Calculated properties

transition-state theory with Eckart tunneling on ωB97M-V//ωB97X-D3(BJ) run on gas-phase ligand exchange between MoI₄ and SiCl₄ to form MoClI₃ and SiCl₃I (remark: not checked against measurements) finished: log10 k at 100 °C (high-pressure limit, k in cm³ molecule⁻¹ s⁻¹) = -30.4, log10 k at 200 °C (high-pressure limit, k in cm³ molecule⁻¹ s⁻¹) = -27.1, log10 k at 300 °C (high-pressure limit, k in cm³ molecule⁻¹ s⁻¹) = -24.9, log10 k at 400 °C (high-pressure limit, k in cm³ molecule⁻¹ s⁻¹) = -23.3
transition-state theory with Eckart tunneling on CCSD(T)//ωB97X-D3(BJ) run on homogeneous gas-phase protolytic reaction between InHF₂ and H₂ producing InH₂F and HF (remark: the same calculation in ωB97M-V missed its lab check on rates; its basis overbinds saddles with such heavy atoms, so the barrier is probably too low) finished: log10 k at 100 °C (high-pressure limit, k in cm³ molecule⁻¹ s⁻¹) = -23.2, log10 k at 200 °C (high-pressure limit, k in cm³ molecule⁻¹ s⁻¹) = -20.8, log10 k at 300 °C (high-pressure limit, k in cm³ molecule⁻¹ s⁻¹) = -19.2, log10 k at 400 °C (high-pressure limit, k in cm³ molecule⁻¹ s⁻¹) = -18.1
transition-state theory with Eckart tunneling on PW6B95-D3(BJ)//ωB97X-D3(BJ) run on Ir(CO)₄ + HCl abstraction channel of the gas-phase Cl + IrH(CO)₄ reaction (remark: not checked against measurements; in ωB97M-V at 300 °C it's limited by collisions, so only an upper bound; overstated, as the saddle lies below the reactants; strong spin-orbit coupling is left out) finished: log10 k at 100 °C (high-pressure limit, k in cm³ molecule⁻¹ s⁻¹) = -9.4, log10 k at 200 °C (high-pressure limit, k in cm³ molecule⁻¹ s⁻¹) = -9.4, log10 k at 300 °C (high-pressure limit, k in cm³ molecule⁻¹ s⁻¹) = -9.3, log10 k at 400 °C (high-pressure limit, k in cm³ molecule⁻¹ s⁻¹) = -9.3
transition-state theory with Eckart tunneling on PW6B95-D3(BJ)//ωB97X-D3(BJ) run on gas-phase protolysis of the niobium complex Nb(N(CH₃)₂)5 by H₂O₂ to give Nb(N(CH₃)₂)4(OOH) + HN(CH₃)₂ (remark: the same calculation in ωB97M-V missed its lab check on rates; part of the path wasn't followed, so the barrier may be higher; overstated, as the saddle lies below the reactants) finished: log10 k at 100 °C (high-pressure limit, k in cm³ molecule⁻¹ s⁻¹) = -13.0, log10 k at 200 °C (high-pressure limit, k in cm³ molecule⁻¹ s⁻¹) = -13.5, log10 k at 300 °C (high-pressure limit, k in cm³ molecule⁻¹ s⁻¹) = -13.7, log10 k at 400 °C (high-pressure limit, k in cm³ molecule⁻¹ s⁻¹) = -13.9
transition-state theory with Eckart tunneling on PBE0-D3(BJ)//ωB97X-D3(BJ) run on Ti(CH₃CH(CH₃)O)4 + SiH₄ → Ti(CH₃CH(CH₃)O)3(SiH₃) + CH₃CH(CH₃)OH (silylation, gas phase) (remark: not checked against measurements) finished: log10 k at 100 °C (high-pressure limit, k in cm³ molecule⁻¹ s⁻¹) = -33.3, log10 k at 200 °C (high-pressure limit, k in cm³ molecule⁻¹ s⁻¹) = -29.1, log10 k at 300 °C (high-pressure limit, k in cm³ molecule⁻¹ s⁻¹) = -26.3, log10 k at 400 °C (high-pressure limit, k in cm³ molecule⁻¹ s⁻¹) = -24.3
transition-state theory with Eckart tunneling on ωB97M-V//ωB97X-D3(BJ) run on gas-phase protolysis TaH(NH2)2Cp2 + NH3 → Ta(NH2)3Cp2 + H2 (remark: this method missed its lab check on rates) finished: log10 k at 100 °C (high-pressure limit, k in cm³ molecule⁻¹ s⁻¹) = -26.9, log10 k at 200 °C (high-pressure limit, k in cm³ molecule⁻¹ s⁻¹) = -24.1, log10 k at 300 °C (high-pressure limit, k in cm³ molecule⁻¹ s⁻¹) = -22.2, log10 k at 400 °C (high-pressure limit, k in cm³ molecule⁻¹ s⁻¹) = -20.8
transition-state theory with Eckart tunneling on ωB97M-V//ωB97X-D3(BJ) run on homogeneous gas-phase protolytic reaction between MoI₄ and N₂H₄ producing Mo(NH₂NH)I₃ and HI (remark: this method missed its lab check on rates) finished: log10 k at 100 °C (high-pressure limit, k in cm³ molecule⁻¹ s⁻¹) = -12.8, log10 k at 200 °C (high-pressure limit, k in cm³ molecule⁻¹ s⁻¹) = -13.0, log10 k at 300 °C (high-pressure limit, k in cm³ molecule⁻¹ s⁻¹) = -13.1, log10 k at 400 °C (high-pressure limit, k in cm³ molecule⁻¹ s⁻¹) = -13.1
transition-state theory with Eckart tunneling on PBE0-D3(BJ)//ωB97X-D3(BJ) run on gas-phase protolysis MgCp2 + HCOOH → Mg(HCOO)Cp + CpH (remark: the same calculation in ωB97M-V missed its lab check on rates; overstated, as the saddle lies below the reactants) finished: log10 k at 100 °C (high-pressure limit, k in cm³ molecule⁻¹ s⁻¹) = -10.4, log10 k at 200 °C (high-pressure limit, k in cm³ molecule⁻¹ s⁻¹) = -11.2, log10 k at 300 °C (high-pressure limit, k in cm³ molecule⁻¹ s⁻¹) = -11.7, log10 k at 400 °C (high-pressure limit, k in cm³ molecule⁻¹ s⁻¹) = -12.0
transition-state theory with Eckart tunneling on r2SCAN-D4//ωB97X-D3(BJ) run on the gas-phase silylation W(CH3)6 + SiH4 → W(SiH3)(CH3)5 + CH4 (remark: not checked against measurements) finished: log10 k at 100 °C (high-pressure limit, k in cm³ molecule⁻¹ s⁻¹) = -22.9, log10 k at 200 °C (high-pressure limit, k in cm³ molecule⁻¹ s⁻¹) = -21.1, log10 k at 300 °C (high-pressure limit, k in cm³ molecule⁻¹ s⁻¹) = -19.9, log10 k at 400 °C (high-pressure limit, k in cm³ molecule⁻¹ s⁻¹) = -19.0
transition-state theory with Eckart tunneling on PBE0-D3(BJ)//ωB97X-D3(BJ) run on homogeneous gas-phase protolytic reaction between WCl₅ and PH₃ producing W(PH₂)Cl₄ and HCl (remark: the same calculation in ωB97M-V missed its lab check on rates; strong spin-orbit coupling is left out) finished: log10 k at 100 °C (high-pressure limit, k in cm³ molecule⁻¹ s⁻¹) = -21.1, log10 k at 200 °C (high-pressure limit, k in cm³ molecule⁻¹ s⁻¹) = -19.5, log10 k at 300 °C (high-pressure limit, k in cm³ molecule⁻¹ s⁻¹) = -18.4, log10 k at 400 °C (high-pressure limit, k in cm³ molecule⁻¹ s⁻¹) = -17.5
transition-state theory with Eckart tunneling on CCSD(T)//ωB97X-D3(BJ) run on gas-phase ligand exchange between InH(CH₃)₂ and SiH₄ to form InH₂(CH₃) and SiH₃CH₃ (remark: not checked against measurements; its basis overbinds saddles with such heavy atoms, so the barrier is probably too low) finished: log10 k at 100 °C (high-pressure limit, k in cm³ molecule⁻¹ s⁻¹) = -31.2, log10 k at 200 °C (high-pressure limit, k in cm³ molecule⁻¹ s⁻¹) = -27.5, log10 k at 300 °C (high-pressure limit, k in cm³ molecule⁻¹ s⁻¹) = -25.0, log10 k at 400 °C (high-pressure limit, k in cm³ molecule⁻¹ s⁻¹) = -23.2
transition-state theory with Eckart tunneling on PBE0-D3(BJ)//ωB97X-D3(BJ) run on gas-phase protolysis WH2Cp2 + CH3C(O)OH → WH(CH3C(O)O)Cp2 + H2 (remark: the same calculation in ωB97M-V missed its lab check on rates) finished: log10 k at 100 °C (high-pressure limit, k in cm³ molecule⁻¹ s⁻¹) = -37.2, log10 k at 200 °C (high-pressure limit, k in cm³ molecule⁻¹ s⁻¹) = -32.4, log10 k at 300 °C (high-pressure limit, k in cm³ molecule⁻¹ s⁻¹) = -29.2, log10 k at 400 °C (high-pressure limit, k in cm³ molecule⁻¹ s⁻¹) = -26.9
transition-state theory with Eckart tunneling on r2SCAN-D4//ωB97X-D3(BJ) run on homogeneous gas-phase protolytic reaction between WOCl₄ and PH₃ producing WO(PH₂)Cl₃ and HCl (remark: the same calculation in ωB97M-V missed its lab check on rates) finished: log10 k at 100 °C (high-pressure limit, k in cm³ molecule⁻¹ s⁻¹) = -22.8, log10 k at 200 °C (high-pressure limit, k in cm³ molecule⁻¹ s⁻¹) = -20.8, log10 k at 300 °C (high-pressure limit, k in cm³ molecule⁻¹ s⁻¹) = -19.5, log10 k at 400 °C (high-pressure limit, k in cm³ molecule⁻¹ s⁻¹) = -18.5
transition-state theory with Eckart tunneling on PW6B95-D3(BJ)//ωB97X-D3(BJ) run on gas-phase protonolysis of CpTa(CO)4 by PH₃, giving Ta(PH₂)(CO)₄ and CpH (remark: the same calculation in ωB97M-V missed its lab check on rates) finished: log10 k at 100 °C (high-pressure limit, k in cm³ molecule⁻¹ s⁻¹) = -42.8, log10 k at 200 °C (high-pressure limit, k in cm³ molecule⁻¹ s⁻¹) = -36.6, log10 k at 300 °C (high-pressure limit, k in cm³ molecule⁻¹ s⁻¹) = -32.5, log10 k at 400 °C (high-pressure limit, k in cm³ molecule⁻¹ s⁻¹) = -29.6
transition-state theory with Eckart tunneling on PW6B95-D3(BJ)//ωB97X-D3(BJ) run on homogeneous gas-phase protolytic reaction between Al(C₂H₅)₂I and HI producing Al(C₂H₅)I₂ and C₂H₆ (remark: the same calculation in ωB97M-V missed its lab check on rates) finished: log10 k at 100 °C (high-pressure limit, k in cm³ molecule⁻¹ s⁻¹) = -14.1, log10 k at 200 °C (high-pressure limit, k in cm³ molecule⁻¹ s⁻¹) = -14.0, log10 k at 300 °C (high-pressure limit, k in cm³ molecule⁻¹ s⁻¹) = -13.9, log10 k at 400 °C (high-pressure limit, k in cm³ molecule⁻¹ s⁻¹) = -13.8
transition-state theory with Eckart tunneling on PW6B95-D3(BJ)//ωB97X-D3(BJ) run on gas-phase protolysis MnCp2 + CH3OH → Mn(CH3O)Cp + CpH (remark: the same calculation in ωB97M-V missed its lab check on rates; a ground state's spin is unsure) finished: log10 k at 100 °C (high-pressure limit, k in cm³ molecule⁻¹ s⁻¹) = -19.1, log10 k at 200 °C (high-pressure limit, k in cm³ molecule⁻¹ s⁻¹) = -18.0, log10 k at 300 °C (high-pressure limit, k in cm³ molecule⁻¹ s⁻¹) = -17.2, log10 k at 400 °C (high-pressure limit, k in cm³ molecule⁻¹ s⁻¹) = -16.7
transition-state theory with Eckart tunneling on r2SCAN-D4//ωB97X-D3(BJ) run on the gas-phase ligand exchange GeCl(CH3)3 + Al(CH3)3 → Ge(CH3)4 + Al(CH3)2Cl (remark: not checked against measurements) finished: log10 k at 100 °C (high-pressure limit, k in cm³ molecule⁻¹ s⁻¹) = -23.8, log10 k at 200 °C (high-pressure limit, k in cm³ molecule⁻¹ s⁻¹) = -22.0, log10 k at 300 °C (high-pressure limit, k in cm³ molecule⁻¹ s⁻¹) = -20.7, log10 k at 400 °C (high-pressure limit, k in cm³ molecule⁻¹ s⁻¹) = -19.8
transition-state theory with Eckart tunneling on PBE0-D3(BJ)//ωB97X-D3(BJ) run on gas-phase protolysis MoCp2Cl2 + HI → MoCpCl2I + CpH (remark: the same calculation in ωB97M-V missed its lab check on rates; needs a change of spin, so may be far slower) finished: log10 k (k in cm³ molecule⁻¹ s⁻¹, 100 °C, triplet path, high-pressure limit) = -31.3, log10 k (k in cm³ molecule⁻¹ s⁻¹, 200 °C, triplet path, high-pressure limit) = -27.5, log10 k (k in cm³ molecule⁻¹ s⁻¹, 300 °C, triplet path, high-pressure limit) = -25.0, log10 k (k in cm³ molecule⁻¹ s⁻¹, 400 °C, triplet path, high-pressure limit) = -23.2
transition-state theory with Eckart tunneling on ωB97M-V//ωB97X-D3(BJ) run on gas-phase ligand exchange between SiH₃N(CH₃)₂ and BBr₃ to form SiH₂BrN(CH₃)₂ and BHBr₂ (remark: not checked against measurements) finished: log10 k at 100 °C (high-pressure limit, k in cm³ molecule⁻¹ s⁻¹) = -19.2, log10 k at 200 °C (high-pressure limit, k in cm³ molecule⁻¹ s⁻¹) = -18.4, log10 k at 300 °C (high-pressure limit, k in cm³ molecule⁻¹ s⁻¹) = -17.9, log10 k at 400 °C (high-pressure limit, k in cm³ molecule⁻¹ s⁻¹) = -17.6
transition-state theory with Eckart tunneling on r2SCAN-D4//ωB97X-D3(BJ) run on the gas-phase oxidative addition TaHCp2 + CH4 → TaH2(CH3)Cp2 (remark: the same calculation in ωB97M-V missed its lab check on rates; needs a change of spin, so may be far slower; may be far slower at low pressure; strong spin-orbit coupling is left out) finished: log10 of the high-pressure-limit rate constant (cm³ molecule⁻¹ s⁻¹) for the singlet pathway at 100 °C = -18.2, log10 of the high-pressure-limit rate constant (cm³ molecule⁻¹ s⁻¹) for the singlet pathway at 200 °C = -17.3, log10 of the high-pressure-limit rate constant (cm³ molecule⁻¹ s⁻¹) for the singlet pathway at 300 °C = -16.7, log10 of the high-pressure-limit rate constant (cm³ molecule⁻¹ s⁻¹) for the singlet pathway at 400 °C = -16.2
transition-state theory with Eckart tunneling on r2SCAN-D4//ωB97X-D3(BJ) run on the gas-phase ligand exchange BH2Br + SiH4 → BH3 + SiH3Br (remark: not checked against measurements) finished: log10 k at 100 °C (high-pressure limit, k in cm³ molecule⁻¹ s⁻¹) = -18.6, log10 k at 200 °C (high-pressure limit, k in cm³ molecule⁻¹ s⁻¹) = -17.4, log10 k at 300 °C (high-pressure limit, k in cm³ molecule⁻¹ s⁻¹) = -16.5, log10 k at 400 °C (high-pressure limit, k in cm³ molecule⁻¹ s⁻¹) = -15.9
transition-state theory with Eckart tunneling on PBE0-D3(BJ)//ωB97X-D3(BJ) run on protolytic ligand substitution of ZrCl₄(g) with (CH₃)₂NNH₂(g) that produces Zr(CH₃N(CH₃)NH)Cl₃(g) and releases HCl(g) (remark: the same calculation in ωB97M-V missed its lab check on rates) finished: log10 k at 100 °C (high-pressure limit, k in cm³ molecule⁻¹ s⁻¹) = -16.1, log10 k at 200 °C (high-pressure limit, k in cm³ molecule⁻¹ s⁻¹) = -15.8, log10 k at 300 °C (high-pressure limit, k in cm³ molecule⁻¹ s⁻¹) = -15.6, log10 k at 400 °C (high-pressure limit, k in cm³ molecule⁻¹ s⁻¹) = -15.4
transition-state theory with Eckart tunneling on ωB97M-V//ωB97X-D3(BJ) run on gas-phase reaction RhCp(CO)2 + HBr = RhBr(CO)₂ + CpH (remark: this method missed its lab check on rates; a lower saddle may exist) finished: log10 k at 100 °C (high-pressure limit, k in cm³ molecule⁻¹ s⁻¹) = -27.5, log10 k at 200 °C (high-pressure limit, k in cm³ molecule⁻¹ s⁻¹) = -24.7, log10 k at 300 °C (high-pressure limit, k in cm³ molecule⁻¹ s⁻¹) = -22.8, log10 k at 400 °C (high-pressure limit, k in cm³ molecule⁻¹ s⁻¹) = -21.4
transition-state theory with Eckart tunneling on PW6B95-D3(BJ)//ωB97X-D3(BJ) run on homogeneous gas-phase protolytic reaction between SiCl₃OCH₃ and CH₃OH producing SiCl₂(OCH₃)₂ and HCl (remark: the same calculation in ωB97M-V missed its lab check on rates) finished: log10 k at 100 °C (high-pressure limit, k in cm³ molecule⁻¹ s⁻¹) = -23.8, log10 k at 200 °C (high-pressure limit, k in cm³ molecule⁻¹ s⁻¹) = -21.9, log10 k at 300 °C (high-pressure limit, k in cm³ molecule⁻¹ s⁻¹) = -20.7, log10 k at 400 °C (high-pressure limit, k in cm³ molecule⁻¹ s⁻¹) = -19.8